Q: What does DFT-HSE06 give for the (010) surface of HgZn3SSe3 in Cm (8.0 Å film)?
A: The calculated band gap is 2.40 eV.